intermetallic Zr5Pt3 [P63/mcm] | MS-PBEl | mean density of states in a window of roughly ±0.4 eV centred on EF 0.991 states/eV per atom
fcc RuH, (110) surface, 9.8 Å film | HSE06 (remark: doubtful: it includes the strain energy of another functional's geometry) | γ_surf 2.60 J/m^2
intermetallic Mg3Sc4Rh [P4/mmm], (110) surface, 6.9 Å film | PBEsol | work function Φ 3.53 eV
silver indium sulfide AgInS2 [Pmn21], (100) surface, 8.2 Å film | r²SCAN | valence band maximum below the vacuum level 6.00 eV
strontium aluminum oxide Sr3Al2O6 [I4/mmm] | HSE06 | unit-cell parameter a 3.744 Å | unit cell dimension c 20.16 Å | density ρ 4.851 g/cc | average nearest-neighbour interatomic distance 2.033 Å | separation of the closest pair of atoms 1.790 Å
hafnium niobium nickel silicide HfNbNiSi2 [C2/m] | GAM | mean density of states in a window of roughly ±0.4 eV centred on EF 0.489 states/eV per atom
intermetallic Pt3Ag [I4/mmm] | LDA (VWN) | mean density of states in a window of roughly ±0.4 eV centred on EF 1.128 states/eV per atom
barium magnesium arsenide Ba2MgAs2 [Cmc21], (100) surface, 9.1 Å film | HSE12s | calculated energy gap 0.97 eV
intermetallic Hf2Zr2Co2In5 [P2/m], neutral Co on the Zr site, 33-atom cell, from the pure elements | SevenNet-0 (machine-learned potential) | defect formation energy 1.90 eV
thallium tantalum selenide TlTaSe3 [Pnma], (010) surface, 3.6 Å film | HSE06 | calculated energy gap 1.74 eV
ruthenium bismuth oxide Ru2BiO6 [P-31m], (11-20) surface, 7.8 Å film | BLYP | work function Φ 4.97 eV
intermetallic V8Sn [I4/mmm], (101) surface, 11.5 Å film | PBEsol | mean density of states in a window of roughly ±0.2 eV centred on EF 1.155 states/eV per atom